Calculated properties

Crystal & Space group & Case & Theory & Remark & Result \\
\hline
Ta$_3$N$_5$ with an amorphous structure & - & reaction Ta-N + H2O → Ta-OH + H-N of one molecule with one Ta-N bond, local geometry of one site picked for low-energy transition and final states: 1.93 Å bond from the attacked Ta (6 N ligands) to the leaving N (bound to 2 Ta, 145° apart) & r2SCAN+rVV10 & this method missed its lab check on reaction energies; a learned potential made the glass; other bonds change too; the search is unsure in glasses with a metal; the attacked bond doesn't fully break & ΔE$_r$ with respect to the isolated gas molecule and the empty glass host (exothermic if < 0) -1.59 eV \\
α-cristobalite SiO2(101) with 4.9 single silanols per nm² & - & O atom (in C2H8GaHfO3; bonded to H, Hf and Ga) of the adsorbed product of the step Hf-O-H* + GaMe3 → Hf-O-GaMe2* + CH4 (earlier: HfCl4 binds at O-H and loses Cl as HCl, then H2O replaces the grafted group's Cl with OH, releasing HCl (three times)), coverage 0.61 per nm² & PBEsol ΔSCF on r2SCAN+rVV10 geometries & not checked against measurements; the product may have lower forms & O 1s core-level shift with respect to O bound to 2 H atoms in gaseous H$_2$O -1.64 eV \\
AlN & - & Si$_{\mathrm{N}}$ center, charge 0, spin 1/2, about C1 symmetry, nucleus: Si with 4 Al at 2.22 to 2.27 Å, part of the defect and with the most spin & HSE06 & the isotropic part lacks core polarization & isotropic hyperfine interaction with the ²⁹Si nucleus 2.39 MHz; axial spin-dipolar term b of the ²⁹Si A-tensor (A∥ = a$_{iso}$ + 2b) -71.9 MHz \\
orthorhombic TiSi & Pnma & bound C–vacancy pair, with the vacancy on the Ti site,, 2 Si and 3 Ti around C, counting the energy to form the vacancy, diamond as the C source, removed Ti placed in a pure Ti reservoir & RPBE on rescaled r2SCAN geometries & not checked against measurements & solution energy without ZPE correction 4.24 eV \\
gas-phase reaction Zr(MeCp)2Me(OMe) + HF → Zr(MeCp)MeF(OMe) + MeCpH & - & - & transition-state theory on PBE0-D3(BJ) & not checked against measurements; the barrier from the reactants' complex may be much higher & base-10 logarithm of the per-molecule reaction rate in s⁻¹ at 200 °C and p(co-reactant) = 100 Pa -2.4; base-10 logarithm of the per-molecule reaction rate in s⁻¹ at 300 °C and p(co-reactant) = 100 Pa -1.5; base-10 logarithm of the per-molecule reaction rate in s⁻¹ at 400 °C and p(co-reactant) = 100 Pa -0.9 \\
RuO$_4$ on free-standing graphene & - & undissociated, 0.77 molecules/nm² & rev-vdW-DF2//r2SCAN+rVV10 & not checked against measurements & adsorption energy, defined as E(adsorbate/surface) − E(surface) − E(free adsorbate) -0.43 eV \\
monoclinic (P21/c) Hf0.5Zr0.5O2 with Mg on 3.12% of the cation sites and compensating vacancies on 1.56% of the O sites & - & clamped to the polar phase's (111) plane at -1% biaxial strain, in its own lowest orientation, one quasi-random Zr16Hf15MgO63 cell & r2SCAN+rVV10 & not checked against measurements; the monoclinic phase is strongly distorted & shortest lattice parameter of the pseudocubic cell 5.055 Å; intermediate pseudocubic lattice parameter 5.163 Å; length of the longest pseudocubic cell edge 5.359 Å \\
gas-phase reaction Y(iPr-amd)3 → Y(iPr-amd)2 + iPr-amd & - & iPr-amd: N,N'-diisopropylacetamidinato & PBE0-D3(BJ) & - & smallest Y-N interatomic distance to the leaving ligand in the reactant 2.356 Å; r$_{max}$(Y–N), leaving ligand, reactant 2.369 Å; total Wiberg-Mayer bond order to the dissociating ligand 0.84; net charge on the dissociating ligand in the undissociated reactant from Bader analysis -0.75 e; electronic dissociation energy to unrelaxed fragments 529 kJ mol⁻¹ \\
Si2N2O & Cmc21 & F on O's site next to a vacancy of Si, charge -2, spin 1/2, about C1 symmetry, nucleus: Si with 1 O at 1.63 Å and 3 N at 1.68 to 1.76 Å, 1.68 Å from the atom with the most spin, mean of 2 alike & HSE06 & the isotropic part lacks core polarization & eigenvalue of A(²⁹Si) closest to zero 26.9 MHz; ²⁹Si hyperfine parameter A$_2$ (principal values ordered by magnitude) 33.9 MHz; largest-magnitude principal value of the ²⁹Si hyperfine tensor 34.8 MHz \\
polar orthorhombic (Pca21) ZrO2 with La on 6.25% of the cation sites and Ta on 6.25% of the cation sites & - & stress-free, one quasi-random Zr28La2Ta2O64 cell & LDA & not checked against measurements & a-axis lattice constant 5.230 Å; unit-cell edge b 5.052 Å; c lattice parameter 5.063 Å \\
bare α-Al$_2$O$_3$ (0001) substrate & - & C atom (bonded to 2 C and N) of intact adsorbed aniline, surface coverage 0.73 nm⁻² & HSE06 ΔSCF on r2SCAN+rVV10 geometries & - & C 1s binding energy (referenced to the vacuum level of the adsorbate-free surface, calibrated to one measured line) 292.06 eV \\
polar orthorhombic (Pca21) HfO2 with Fe on 12.5% of the cation sites and compensating vacancies on 3.12% of the O sites & - & stress-free, one quasi-random Hf28Fe4O62 cell, uniform polarization reversal with the polar and spacer layers swapping roles & HSE06 on r2SCAN+rVV10 geometries & not checked against measurements; the band's highest image may be no saddle; may be too low, as this method's own top may lie elsewhere; an electronic state is unsure; another path to the same state is lower & polarization reversal barrier 74.7 meV per formula unit \\
a-GaZnO (Ga:Zn = 2:1) & - & Ga atom (bonded to 4 O at 1.83 to 1.92 Å) (the lower in coupling of 2 such), pristine, quenched model 1 & r²SCAN & such values missed their lab check; a learned potential made the glass & ⁷¹Ga C_Q 14.1 MHz; EFG asymmetry parameter η 0.79 \\
clean Si(111)-2×2 with adatoms & - & band of the wag of BH2 bonded to Si (one mode per cell) at the reacting site after the step BH3(g) → BH2* + H* (at an adatom and the nearest rest atom (bare Si and bare Si)), 1.5 nm² cell & rev-vdW-DF2 & not checked against measurements; the product may have lower forms & surface-normal component of the infrared intensity per cell 2.7 km/mol \\
tetragonal AlTi & P4/mmm & Ti randomly substituted for Al, c = 2.9/100 per lattice site, or 6% relative to Al sites only & PBEsol & - & RMS atomic displacement from lattice sites 0.03 Å; largest principal strain against the perfect crystal at equal volume (in any cell, uncertain by up to 2 points) 1.4 % \\
monoclinic ZnGaInO$_4$ & P2/m & Al$_{\mathrm{Ga}}$ center, row-ordered Ga/Zn, charge state 0, Cs symmetry & RPBE at r2SCAN's lattice & - & ⟨d(Al–O)⟩ over 3 O neighbors of the defect Al 1.815 Å \\